DFT results

Crystal, System, Functional, Remark, IR intensity per cell with the field normal to the surface [km/mol]
α-cristobalite SiO2(101) with 4.9 single silanols per nm², "band of the antisymmetric N-C stretch of CH3 bonded to N (mixed with the rock of CH3 bonded to N; the lower in wavenumber of 2 such; one mode per cell) at the reacting site after the step O-H* + HfCp(NMe2)3 → O-Hf(C5H5)(NMe2)2* + HNMe2, 1.6 nm² cell", r2SCAN+rVV10, not checked against measurements; the product may have lower forms, 6.2